Mo2SeS3 (space group P3m1); HSE06; calculated smallest direct band-gap energy E_g,dir: 1.62 eV
Rh2Ru3FeTi2B2 (space group P2/m); r2SCAN; bulk modulus K: 252 GPa
Pd5P(11-1) slab (space group C2/m); r2SCAN; work function: 4.52 eV
InLiO2 (space group P4/nmm); r2SCAN; total magnetic moment per atom: 0.00 μB per atom